Relaxed structures from a DFT study of Mg on Al's site next to interstitial H in AlN (P63mc)

They can include metastable forms, forms that only their symmetry keeps from distorting, and reference structures, such as a clean host or a free molecule. Many lattices were held, and may come from another functional. Learned potentials proposed many of the starting structures, and made any amorphous part.

A supercell with the defect (79 Al, 1 H, 1 Mg and 80 N atoms), relaxed in r2SCAN:
161
Lattice="-12.4285 0 0 6.2142 -5.3817 9.9579 -1.5536 13.4542 0" pbc="T T T"
Al -12.421 1.827 0.001
Al -3.118 1.816 0.001
Al -10.873 4.482 -0.001
Al -7.763 4.485 0.004
Al -1.56 4.496 0.001
Al -12.416 7.16 0.001
Al -9.312 7.164 0.005
Al -6.214 7.175 0.001
Al -4.672 9.863 0.011
Al -6.225 12.561 0.002
Al -1.521 9.756 0.058
Al -3.185 12.644 0.062
N -7.772 -0.902 1.9
N -4.66 -0.897 1.9
N -1.558 -0.889 1.922
N -9.327 1.791 1.902
N -6.217 1.789 1.898
N -3.109 1.796 1.901
N -0.007 1.802 1.906
N -10.876 4.484 1.9
N -7.766 4.484 1.907
N -4.661 4.485 1.898
N -1.556 4.489 1.9
N -9.317 7.171 1.908
N -6.212 7.177 1.902
N -3.108 7.177 1.897
N 0.001 7.176 1.901
N -10.873 9.859 1.902
N -7.765 9.867 1.898
N -4.658 9.869 1.904
N -1.55 9.86 1.919
N -10.898 -0.91 2.005
Al -10.883 0.885 2.495
Al -7.776 0.891 2.483
Al -4.663 0.898 2.49
Al -1.552 0.913 2.508
Al -9.325 3.581 2.484
Al -6.213 3.582 2.484
Al -3.107 3.59 2.49
Al -0.001 3.591 2.492
Al -10.874 6.275 2.488
Al -7.764 6.277 2.494
Al -4.66 6.277 2.488
Al -1.553 6.279 2.49
Al -9.32 8.971 2.486
Al -6.216 8.971 2.49
Al -3.112 8.965 2.501
Al 0.014 8.966 2.506
Al -10.89 11.662 2.494
Al -7.774 11.663 2.487
Al -4.669 11.661 2.504
Al -1.553 11.662 2.529
N -9.315 -1.799 4.403
N -6.213 -1.79 4.386
N -3.11 -1.79 4.394
N -0.019 -1.804 4.42
N -7.769 0.897 4.388
N -4.659 0.897 4.39
N -1.554 0.9 4.401
N 1.549 0.908 4.404
N -9.324 3.587 4.387
N -6.21 3.582 4.381
N -3.104 3.587 4.387
N -0.001 3.593 4.394
N -7.761 6.281 4.403
N -4.656 6.277 4.386
N -1.552 6.279 4.387
N 1.551 6.279 4.388
N -9.321 8.973 4.383
N -6.212 8.975 4.387
N -3.108 8.968 4.391
N 0 8.97 4.399
Al -7.768 -0.897 4.979
Al -4.663 -0.896 4.983
Al -1.56 -0.894 4.995
Al 1.551 -0.897 4.964
Al -9.323 1.791 4.975
Al -6.215 1.789 4.976
Al -3.108 1.795 4.984
Al 0 1.799 4.986
Al -7.764 4.471 4.957
Al -4.658 4.48 4.972
Al -1.554 4.487 4.981
Al 1.554 4.485 4.977
Al -9.329 7.184 4.959
Al -6.197 7.185 4.973
Al -3.104 7.175 4.979
Al -0.003 7.176 4.979
Al -7.769 9.872 4.973
Al -4.658 9.871 4.982
Al -1.557 9.862 4.995
Al 1.556 9.869 4.984
N -6.223 -3.58 6.864
N -3.098 -3.58 6.87
N -0.001 -3.591 6.889
N 3.106 -3.589 6.884
N -7.768 -0.894 6.879
N -4.661 -0.898 6.881
N -1.555 -0.893 6.889
N 1.551 -0.897 6.875
N -6.213 1.79 6.878
N -3.106 1.791 6.88
N -0.001 1.799 6.886
N 3.109 1.789 6.878
N -7.763 4.475 6.858
N -4.658 4.473 6.863
N -1.552 4.486 6.881
N 1.56 4.489 6.883
N -9.326 7.183 6.86
N -6.193 7.188 6.883
N -3.097 7.179 6.867
N -0.002 7.178 6.878
Al -7.748 6.289 7.328
Al -6.217 -1.79 7.471
Al -3.106 -1.792 7.477
Al -0.001 -1.794 7.468
Al 3.104 -1.789 7.462
Al -7.766 0.895 7.467
Al -4.657 0.894 7.469
Al -1.553 0.898 7.474
Al 1.551 0.893 7.463
Al -6.205 3.583 7.459
Al -3.105 3.584 7.471
Al 0 3.59 7.47
Al 3.109 3.574 7.453
Al -4.634 6.264 7.475
Al -1.555 6.28 7.472
Al 1.544 6.288 7.455
Al -6.213 9.001 7.476
Al -3.111 8.967 7.473
Al -0.002 8.972 7.472
Al 3.11 8.979 7.463
H 3.588 5.666 8.964
N -4.681 -4.371 9.329
N -4.574 6.206 9.327
N 4.445 6.155 9.272
N -1.56 -4.49 9.371
N 1.555 -4.483 9.372
N 4.656 -4.458 9.369
N -6.228 -1.764 9.368
N -3.097 -1.779 9.374
N 0.001 -1.797 9.37
N 3.103 -1.782 9.365
N -4.653 0.894 9.37
N -1.545 0.894 9.374
N 1.55 0.897 9.366
N 4.659 0.908 9.369
N -6.196 3.573 9.366
N -3.088 3.562 9.37
N 0.005 3.589 9.37
N 3.109 3.585 9.368
N -1.538 6.277 9.368
N 1.554 6.286 9.369
Mg -6.225 7.17 9.93
Al -3.123 -3.584 9.953
Al -0.01 -3.593 9.956
Al 1.548 -0.896 9.956
Al 3.099 1.783 9.956
Al -4.63 4.476 9.956
Al -1.553 4.484 9.956
Al -3.114 7.159 9.952
